{"compound": "gaseous Ti(C13H21)(Me)3 (C13H21 has SMILES CC(C)(C)c1cc[c-](C(C)(C)C)c1)", "system": "from the crystal with space group P21/c, 4 formula units per primitive cell, hypothetical packing copied from the Hf analogue", "method": "rev-vdW-DF2", "total dipole moment [D]": 1.80, "average Ti-C bond distance [Å]": 2.287}
{"compound": "Ru(0001)-(2×2) with 0.25 ML of O in hcp sites", "system": "surface Ru atom (bonded to O and 9 Ru, and to S of the adsorbate; 1.1 Å below the adsorbate-free surface's top heavy atom; one of 2 alike) beside reacted SOCl2 (split into OS (on Ru) and 2 × Cl (on Ru)), coverage 0.99 per nm²", "method": "r²SCAN+rVV10", "remark": "other products may be lower", "d_Ru-O [Å]": 2.04, "d_min(Ru–Ru) [Å]": 2.60, "longest Ru–Ru bond length [Å]": 2.85, "ruthenium–sulfur bond distance to the adsorbate [Å]": 2.29}
{"compound": "a-SiO₂ with an OH site density of 4.1 sites/nm²", "system": "reaction O-[C4H12NSi]* + HfCp2Me2 → O-Hf(C5H5)2Me* + [C4H12NSi]Me (HfCp2Me2 = bis(cyclopentadienyl)dimethylhafnium) at a full inhibitor layer of bis(dimethylamino)dimethylsilane (bound by SiMe2(NMe2)2 + H* → SiC4H12N* + C2H7N; 2.1 per nm²), 1.45 nm² cell", "method": "HSE06-D3(BJ)//r²SCAN+rVV10", "remark": "not checked against measurements; one patch of a glass that a learned potential made; the slab has a lower form", "reaction energy from the separated reactants to the adsorbed products [eV]": -1.04, "energy of the separated products relative to the separated reactants [eV]": -0.37}
{"compound": "gaseous ZnEt(tBu)⁺", "system": "doublet, cation of: (tert-butyl)(ethyl)zinc", "method": "ωB97X-D3(BJ)", "center-to-ligand d_min(Zn–C) [Å]": 1.965, "center-to-ligand d_max(Zn–C) [Å]": 2.157, "C-Zn-C bond angle [°]": 180}
{"compound": "MoO₂Br₂ adsorbed on H-precovered Mo(110) with 10.7 H atoms per nm²", "system": "1.12 nm² cell", "method": "rev-vdW-DF2", "remark": "it may split as it lands", "net QTAIM charge on the adsorbate [e]": -1.91, "work function shift upon adsorption [eV]": 0.34, "highest unscaled harmonic adsorbate frequency ω_max [cm⁻¹]": 565}
{"compound": "N on O's site in amorphous InGaZnO4", "system": "at an O site originally bonded to Zn at 1.97 Å, In at 2.06 Å, In at 2.20 Å, In at 2.21 Å, Fermi level at the conduction band minimum, against ½N2 and ½O2", "method": "DD-PBE0", "remark": "a learned potential made the glass; not checked against measurements, and a related check on crystals missed; one site in one model", "formation energy of the defect in the +1 charge state [eV]": 7.06, "formation energy of the defect in the -1 charge state [eV]": 3.38}
{"compound": "pyridine adsorbed on diamond(100)-(2×1), with one H on each dimer atom", "system": "coverage 0.99 per nm², intact", "method": "HSE06-D3//r²SCAN+rVV10", "remark": "not checked against measurements", "E_ad (negative values indicate attraction to the surface) [eV]": -0.42}
{"compound": "elementary step CH₃NH* → CH₃N* + H* over the silicon-terminated (021) facet of C49-phase TiSi₂ (axis convention a < c < b)", "method": "harmonic transition-state theory on rev-vdW-DF2", "remark": "this method missed its lab check on barriers", "decadic logarithm of the forward rate coefficient in s⁻¹ at 200 °C": 3.1, "decadic logarithm of the forward rate coefficient in s⁻¹ at 300 °C": 4.9, "decadic logarithm of the forward rate coefficient in s⁻¹ at 400 °C": 6.1, "log10(k_rev/s⁻¹) at 300 °C, per site at unit coverages": 4.0}
{"compound": "the reaction SiF2I* → SiFI* + F* on Si-terminated hexagonal MoSi2(10-11)", "method": "harmonic transition-state theory on RPBE//rev-vdW-DF2", "decadic logarithm of the forward rate coefficient in s⁻¹ at 200 °C": 9.4, "decadic logarithm of the forward rate coefficient in s⁻¹ at 300 °C": 9.9, "decadic logarithm of the forward rate coefficient in s⁻¹ at 400 °C": 10.2}
{"compound": "C15 W₂Zr", "system": "r2SCAN structure", "method": "LAK", "product of bulk resistivity and electron mean free path, ρ₀λ, for constant mean free path [×10⁻¹⁶ Ω m²]": 17.4}
{"compound": "O₂ as a molecular interstitial in an amorphous oxide with cation composition Ga:Zn = 5:1", "system": "at a site beside a void where it rests at charge 0 as a triplet O2 molecule, with O bonded to no metal, and O bonded to no metal, Fermi level at the conduction band minimum, against O2 gas", "method": "HSE06", "remark": "a learned potential made the glass; not checked against measurements, and a related check on crystals missed; without dispersion; one site in one model", "formation energy of the defect in the 0 charge state [eV]": 1.06, "formation energy of the defect in the -1 charge state [eV]": 0.10, "formation energy of the defect in the -2 charge state [eV]": -0.82}
{"compound": "hydrogenated a-SiCN containing 39 atom % H (Si₃₆N₂₂C₂₈H₅₄ supercell)", "system": "reaction Si-H + H2O → Si-OH + H2 of one molecule with one Si-H bond, at one 1.5 Å bond picked as typical, with the attacked Si bonded to 1 H, 1 N and 2 C, and the leaving H to 1 Si", "method": "r²SCAN+rVV10", "remark": "barely checked against measurements; the glass is a bond-switching model; probably about 0.2 eV too low, to judge by coupled cluster on molecules", "E_TS (vs. free gas + empty glass) [eV]": 1.46, "activation energy relative to the molecule's lowest-energy state next to the bond [eV]": 1.93}